{"formula": "YCu4In", "sg": "F-43m", "case": "r2SCAN structure", "xc": "PBEsol", "remark": "its Fermi surface is small, so slight doping could change this greatly", "resistivity–mean free path product, constant-λ approximation [×10⁻¹⁶ Ω m²]": 181}
{"formula": "the reaction CH3N(CH3)CH2CH2NCH3* → CH3N(CH3)CH2CH2NCH2* + H* on Si-terminated CoSi2(111)", "xc": "optB88-vdW//rev-vdW-DF2", "remark": "not checked against measurements", "ΔE of reaction with adsorbates at infinite separation [eV]": 0.43}
{"formula": "L12 Al3Sc(111) / 11 atomic planes of N-terminated rock-salt TiN(111) / L12 Al3Sc(111) junction", "case": "in bottom-up order, commensurate supercell of 1:4:1 surface cells, at most 2.3% strain, no twist between close-packed rows, electrodes mutually aligned", "xc": "r2SCAN", "remark": "an idealized interface", "out-of-plane separation Δz between the adjoining surfaces of TiN and the lower Al3Sc [angstrom]": 1.14, "min. Al-N interatomic distance, Al3Sc/TiN (bottom interface) [angstrom]": 1.99, "min. Al-Ti interatomic distance, Al3Sc/TiN (bottom interface) [angstrom]": 2.95, "min. Sc-N interatomic distance, Al3Sc/TiN (bottom interface) [angstrom]": 2.16, "min. Sc-Ti interatomic distance, Al3Sc/TiN (bottom interface) [angstrom]": 3.10}
{"formula": "amorphous InGaZnO4", "case": "In atom (with a share of the trapped electrons; neighbours O at 2.08, 2.12 and 2.30 Å; nearest metal Zn at 2.50 Å; 2.98 Å from the defect) at an O vacancy holding one H (charge -1; as H on metal; the missing O was bonded to 1 In and 3 Zn; nearest metals Zn at 1.7 Å, Zn at 1.9 Å, Zn at 2.6 Å, In at 3.1 Å and Ga at 3.3 Å)", "xc": "r2SCAN", "remark": "a learned potential made the glass; metals trap two of the electrons, and in HSE06 such forms are almost never as stable as charge +1", "sphere-projected s population difference for the same atom (defective minus defect-free)": 0.22}
{"formula": "aluminium (Al)", "sg": "Fm-3m, no. 225", "case": "free-standing (110) nanofilm (thickness 0.42 nm), 3-layer slab", "xc": "PBEsol on rescaled r2SCAN geometries", "Fermi-level DOS per atom [states/(eV atom)]": 0.446}
{"formula": "uncovered (10-10) surface of beta-phase Si3N4", "case": "etch step *NH + HBr(g) → Br (on 1 Si) + *NH-H (HBr splitting its H-Br bond; once the site has reacted with 1 HBr), 1.32 nm² slab model", "xc": "rev-vdW-DF2//r2SCAN+rVV10", "remark": "not checked against measurements; a barrierless path may exist", "forward barrier from the adsorbed state [eV]": 0.00, "ΔETS vs. isolated reactants [eV]": -0.47}
{"formula": "amorphous In-Ga-Zn-O (In:Ga:Zn = 10:1:1)", "case": "In atom (bonded to 5 O; 3.15 Å from the defect) at interstitial H (charge +1; as a hydroxyl; nearest metals In at 2.5 Å, In at 2.6 Å, In at 2.8 Å, In at 2.9 Å and In at 2.9 Å)", "xc": "r2SCAN", "remark": "such values missed their lab check, which had only other elements; a learned potential made the glass; the structure isn't a minimum in HSE06; includes a lasting rearrangement of the glass", "nuclear quadrupole interaction constant C_Q(¹¹⁵In) [MHz]": 162, "asymmetry parameter of the nuclear quadrupole interaction": 0.58}
{"formula": "reaction Ru(CH3)Cp(CO)2* + O* → Ru(CH3)(CO)2* + cyclo[CH(O)CHCHCHCH]* on Ru(0001)", "xc": "rev-vdW-DF2", "remark": "this method puts whole depositions too far uphill", "ΔE of reaction with adsorbates at infinite separation [eV]": 0.50}
{"formula": "zinc(II) selenide (ZnSe)", "case": "Si_i defect", "xc": "DD-RSH-CAM", "remark": "a lower state may be missing; the guest may have taken a host atom's site; this method missed its lab check", "max. stable charge state q [e]": 4}
{"formula": "NH4⁺-assisted Si–O cleavage by aqueous HF2⁻ in the Si(OH)2F-OSiH3 model of SiO2", "case": "3 extra explicit H2O, [preassociated etchant] = 1 M, associative mechanism", "xc": "ωB97M-V/SMD//B3LYP-D4", "remark": "this method missed its lab check", "free energy of activation ΔG_act (25 °C, max. rise from reactants or any prior minimum) [kJ mol⁻¹]": 41.2, "log10 of the Eyring rate constant per bond (s⁻¹) at 25 °C and 1 M preassociated etchant": 5.6}
{"formula": "the aqueous conversion of [FeF3(H2O)2]⁻ (trigonal bipyramidal, quintet) to [FeF3(H2O)]⁻ (tetrahedral, quintet)", "case": "balanced by liquid water", "xc": "r2SCAN-D4/SMD//B3LYP-D4 with no outer waters", "remark": "not checked against measurements", "standard Gibbs energy change (ΔG°, 25 °C) [kJ mol⁻¹]": -12.2}
{"formula": "Na–Cs pair (neutral atoms, isolated)", "case": "lowest electronic state found, classical scattering, repulsive part of the potential, vs. center-of-mass energy", "xc": "scalar-relativistic MP2", "remark": "not checked against measurements", "diffusion cross section at 100 eV [Å²]": 3.97, "diffusion cross section at 300 eV [Å²]": 2.27, "diffusion cross section at 1000 eV [Å²]": 1.14}
{"formula": "first transition state in the aqueous cleavage of the Si-Si bond of SiH2(OH)-SiF3 (a cluster model of silicon) by HF2⁻", "case": "3 further explicit waters, etchant at 1 mol/L, associative path; at this point: Si-F forms", "xc": "ωB97M-V/SMD//B3LYP-D4", "Si-Si Wiberg bond order (bond to the leaving group)": 0.86, "q_IAO(central Si) [e]": 0.87, "leaving-silicon IAO charge [e]": 1.60, "Wiberg bond index of the forming Si–F bond": 0.10}
{"formula": "a-SiN:H with 20 at.% H (Si44N62H26 model)", "case": "reaction Si-H + CH3OH → Si-OCH3 + H2 of one molecule with one Si-H bond, at one 1.47 Å Si–H bond selected for a low transition-state energy, attacked Si coordinated by 1 H and 3 N, leaving H by 1 Si", "xc": "rev-vdW-DF2 on r2SCAN+rVV10 geometries", "remark": "the same calculation in r2SCAN+rVV10 missed its lab check on reaction energies; the glass is a bond-switching model", "reaction energy (relative to the gas-phase molecule and pristine glass, by-product in the gas phase, negative if exothermic) [eV]": -0.84}
{"formula": "amorphous Al2O3 with 7.2×10¹⁴ OH/cm²", "case": "reaction O-[C4H12NSi]* + AlMe3 → O-AlMe2* + [C4H12NSi]Me (AlMe3 = trimethylaluminium) at a full inhibitor layer of bis(dimethylamino)dimethylsilane (bound by SiMe2(NMe2)2 + H* → SiC4H12N* + C2H7N; 1.8 per nm²), 1.11 nm² slab cell, gas phase at 10 Pa", "xc": "transition-state theory on optB88-vdW//r2SCAN+rVV10", "remark": "not checked against measurements; from a constrained structure, not a true saddle; one patch of a glass that a learned potential made; the slab has a lower form; with estimated vibrations", "decadic logarithm of the rate coefficient in s⁻¹ for reaction out of the adsorbed state at 250 °C": -6.1}
{"formula": "methylated a-SiO2 slab modeling SiOCH, bearing 2.8 Si-CH3 groups and 1.4 OH groups per nm²", "case": "Hf(NO3)4 adsorbed, slab cell with a surface area of 1.45 nm²", "xc": "ωB97M-V//r2SCAN+rVV10", "remark": "not checked against measurements; one patch of a glass that a learned potential made; the slab may have a lower form", "molecular ΔE_ads (negative for binding) [eV]": -1.14}